DFT results

| crystal | symmetry | theory | result |
|---|---|---|---|
| Bi$_{2}$LuO$_{4}$I | P4/mmm | DFT-r2SCAN | m$_{e}$* in the ab plane 0.19 m_0; m$_{e}$* along c 0.46 m_0 |
| SnCdCu$_{2}$Se$_{2}$S$_{2}$ | C2 | DFT-r2SCAN | CB effective mass m$_{e}$* at 5° from the a* direction 0.053 m_0; electron mass 5° off the c-axis 0.062 m_0; electron effective mass along b 0.063 m_0 |
| NpMnNa$_{2}$Se$_{4}$ | P2/m | DFT-r2SCAN | electron effective mass along b 2.8 m_0; electron m* at 8° relative to the a axis 11 m_0; electron effective mass along a direction 8° from the reciprocal axis c* 26 m_0 |
| CdSeF$_{6}$ | R-3 | DFT-r2SCAN | m$_{e}$* in the ab plane 1.3 m_0; m$_{e}$* along c 0.82 m_0 |
| PrCuS2 | P21/c | DFT-r2SCAN | electron effective mass along b 0.37 m_0; electron effective mass m$_{e}$* at 19° to [101] 0.39 m_0; electron m* at 21° relative to the a axis 1.2 m_0 |
| Ga$_{2}$BaSb$_{2}$ | Pnma | r2SCAN+rVV10 | electron effective mass along b 0.18 m_0; electron effective mass along a 0.45 m_0; m$_{e}$* along c 1.8 m_0 |
| InHS | C2/m | r2SCAN+rVV10 | electron effective mass along a 0.26 m_0; electron effective mass along b 0.26 m_0; m$_{e}$* along c 1.1 m_0 |
| Fe$_{3}$LaCa$_{2}$O$_{8}$ | Pmc2$_{1}$ | r2SCAN+U | m$_{e}$* along c 5.0 m_0 |
| AuLaOS | Cmme | DFT-r2SCAN | electron effective mass along a 0.50 m_0; electron effective mass along b 1.2 m_0; m$_{e}$* along c 2.0 m_0 |
| C$_{13}$H$_{12}$N$_{4}$O | P2$_{1}$ | r2SCAN+rVV10 | electron effective mass along a 3.5 m_0; electron effective mass along b 8.5 m_0; electron effective mass perpendicular to the ab plane 37 m_0 |
| Sc$_{2}$K$_{3}$SbTe$_{6}$ | C2/m | r2SCAN+rVV10 | electron effective mass along a direction 9° from the reciprocal axis c* 1.8 m_0; electron m* at 9° relative to the a axis 2.9 m_0; electron effective mass along b 5.4 m_0 |
| Na3YSc2Se6 | C2/m | DFT-r2SCAN | electron effective mass along b 0.58 m_0; electron m* at 5° relative to the a axis 0.63 m_0; electron effective mass along a direction 5° from the reciprocal axis c* 1.1 m_0 |
| RbTl2ScF6 | P21/c | DFT-r2SCAN | electron effective mass along a direction 3° from the reciprocal axis c* 0.40 m_0; electron m* at 3° relative to the a axis 0.71 m_0; electron effective mass along b 0.82 m_0 |
| CaCuF4 | Cmc21 | DFT-r2SCAN | electron effective mass along a 7.8 m_0; m$_{e}$* along c 34 m_0 |
| C$_{2}$H$_{6}$KO$_{6}$P | P2$_{1}$/c | r2SCAN+rVV10 | electron effective mass along b 9.9 m_0; CB effective mass m$_{e}$* at 11° from the a* direction 20 m_0; electron mass 11° off the c-axis 35 m_0 |
| NaOH·4H$_{2}$O | C2 | r2SCAN+rVV10 | electron effective mass along b 0.52 m_0; electron effective mass m$_{e}$* at 3° to [10−1] 0.54 m_0; electron effective mass along a direction 26° from the reciprocal axis c* 0.55 m_0 |
| NaAgCdF4 | Imma | DFT-r2SCAN | electron effective mass along b 0.53 m_0; m$_{e}$* along c 0.53 m_0; electron effective mass along a 0.58 m_0 |
| YCaON | P4/mmm | DFT-r2SCAN | m$_{e}$* in the ab plane 0.21 m_0; m$_{e}$* along c 1.7 m_0 |
| PdHgSe$_{2}$ | C2/m | r2SCAN+rVV10 | electron effective mass along b 0.19 m_0; electron effective mass m$_{e}$* at 22° to [101] 0.20 m_0; electron effective mass m$_{e}$* at 7° to [10−1] 3.8 m_0 |
| SiSeS | Ima2 | r2SCAN+rVV10 | m$_{e}$* along c 0.60 m_0; electron effective mass along b 0.63 m_0; electron effective mass along a 2.8 m_0 |
| VMgCsO$_{4}$ | P2$_{1}$/m | DFT-r2SCAN | electron effective mass along b 2.3 m_0; electron m* at 2° relative to the a axis 7.5 m_0; electron effective mass along a direction 2° from the reciprocal axis c* 41 m_0 |
| InCa$_{3}$P$_{3}$ | Pnma | DFT-r2SCAN | electron effective mass along b 0.16 m_0; electron effective mass along a 0.65 m_0; m$_{e}$* along c 1.9 m_0 |
| MgBeB14 | Imma | DFT-r2SCAN | electron effective mass along a 0.33 m_0; electron effective mass along b 0.41 m_0; m$_{e}$* along c 2.7 m_0 |
| V$_{4}$BaO$_{9}$ | P2/c | r2SCAN+U | electron effective mass along a direction 5° from the reciprocal axis c* 32 m_0; electron effective mass along b 42 m_0 |
| beta-strontium cyanamide | - | DFT-r2SCAN | m$_{e}$* in the ab plane 0.53 m_0; m$_{e}$* along c 0.76 m_0 |
| Pu$_{3}$CeK$_{4}$S$_{8}$ | R-3m | r2SCAN+rVV10 | m$_{e}$* in the ab plane 15 m_0 |
| HgCs$_{2}$Br$_{3}$Cl | Immm | r2SCAN+rVV10 | electron effective mass along b 0.46 m_0; electron effective mass along a 0.52 m_0; m$_{e}$* along c 0.80 m_0 |
| Ag$_{2}$GeSiTe$_{4}$ | Fmm2 | r2SCAN+rVV10 | electron effective mass along a 0.15 m_0; electron effective mass along b 0.29 m_0; m$_{e}$* along c 0.38 m_0 |
| C$_{16}$H$_{14}$Cl$_{2}$O$_{3}$ | P2$_{1}$ | r2SCAN+rVV10 | electron effective mass along a 3.0 m_0; m$_{e}$* along c 42 m_0 |
| PuCa$_{2}$Tl$_{2}$O$_{6}$ | C2/m | DFT-r2SCAN | electron m* at 11° relative to the a axis 2.4 m_0; electron effective mass along a direction 11° from the reciprocal axis c* 3.7 m_0; electron effective mass along b 4.0 m_0 |
| ScLuS$_{2}$Cl$_{2}$ | Pmm2 | r2SCAN+rVV10 | electron effective mass along a 1.3 m_0; electron effective mass along b 1.5 m_0; m$_{e}$* along c 2.7 m_0 |
| CrAgF$_{5}$ | C2/m | r2SCAN+U | electron effective mass along b 0.81 m_0; electron m* at 4° relative to the a axis 2.9 m_0; electron effective mass along a direction 4° from the reciprocal axis c* 40 m_0 |